{"compound": "Rb₇RhO₆", "space_group": "Ibam, orthorhombic", "method": "DFT-r2SCAN", "mean Bader charge (Rb) [e]": 0.81, "mean Bader charge (Rh) [e]": 1.37, "mean Bader charge (O) [e]": -1.17}
{"compound": "Hf₂Zr₃N₄", "space_group": "P-3m1, trigonal", "method": "DFT-r2SCAN", "mean Bader charge (Hf) [e]": 2.13, "mean Bader charge (N) [e]": -1.97}
{"compound": "NbCoNi₂", "space_group": "P4/mmm, tetragonal", "method": "DFT-r2SCAN", "mean Bader charge (Nb) [e]": 1.24, "mean Bader charge (Co) [e]": -0.40, "mean Bader charge (Ni) [e]": -0.42}
{"compound": "Zr₃RuZn₂", "space_group": "P-3m1, trigonal", "method": "DFT-r2SCAN", "mean Bader charge (Zr) [e]": 1.32, "mean Bader charge (Ru) [e]": -2.00, "mean Bader charge (Zn) [e]": -0.98}
{"compound": "W₄MoCr", "space_group": "P4/mmm, tetragonal", "method": "DFT-r2SCAN", "mean Bader charge (W) [e]": -0.10, "mean Bader charge (Mo) [e]": 0.09, "mean Bader charge (Cr) [e]": 0.30}
{"compound": "Sr₃Pd₈Bi", "space_group": "R3m, rhombohedral", "method": "DFT-r2SCAN", "mean Bader charge (Sr) [e]": 1.34, "mean Bader charge (Pd) [e]": -0.52, "mean Bader charge (Bi) [e]": 0.16}
{"compound": "Y₆GeP₂Se₃", "space_group": "C2/m, monoclinic", "method": "DFT-r2SCAN", "mean Bader charge (Y) [e]": 1.78, "mean Bader charge (Ge) [e]": -2.12, "mean Bader charge (P) [e]": -2.03, "mean Bader charge (Se) [e]": -1.51}
{"compound": "ordered CaAu₂Ga₀.₅Al₁.₅", "space_group": "P-4m2, tetragonal", "method": "DFT-r2SCAN", "mean Bader charge (Ca) [e]": 1.45, "mean Bader charge (Au) [e]": -2.04, "mean Bader charge (Ga) [e]": 0.29, "mean Bader charge (Al) [e]": 1.65}
{"compound": "K₂PaF₆", "space_group": "P-62m, hexagonal", "method": "DFT-r2SCAN", "mean Bader charge (K) [e]": 0.90, "mean Bader charge (Pa) [e]": 2.95, "mean Bader charge (F) [e]": -0.79}
{"compound": "La₂Ag₂In₃", "space_group": "Cmcm, orthorhombic", "method": "DFT-r2SCAN", "mean Bader charge (La) [e]": 1.44, "mean Bader charge (Ag) [e]": -0.58, "mean Bader charge (In) [e]": -0.58}
{"compound": "V5Mn4Rh", "space_group": "P4/mmm", "method": "DFT-r2SCAN", "mean Bader charge (V) [e]": 0.69, "mean Bader charge (Mn) [e]": -0.56, "mean Bader charge (Rh) [e]": -1.22}
{"compound": "Sc₂HfB₆", "space_group": "P6/mmm, hexagonal", "method": "DFT-r2SCAN", "mean Bader charge (Sc) [e]": 1.59, "mean Bader charge (Hf) [e]": 1.69, "mean Bader charge (B) [e]": -0.81}